compound & system & theory & remark & Arrhenius activation energy of molecular desorption (250 °C) [eV] & log10 of the prefactor of molecular desorption in s⁻¹ (250 °C) & log10 of the rate constant of molecular desorption in s⁻¹ (150 °C) & log10 of the rate constant of molecular desorption in s⁻¹ (250 °C) & log10 of the rate constant of molecular desorption in s⁻¹ (350 °C) & log10 of the rate constant of molecular desorption in s⁻¹ (450 °C) \\
\hline
aminated m-HfO₂(001) (3.8 μ-NH₂ and 3.8 μ-OH per nm²) & bis(ethylcyclopentadienyl)ruthenium adsorbed, 1.06 nm² supercell & transition-state theory on r²SCAN+rVV10 & not checked against measurements; crowded by its periodic images; the slab has a lower form & 0.88 & 17.9 & 7.3 & 9.4 & 10.7 & 11.7 \\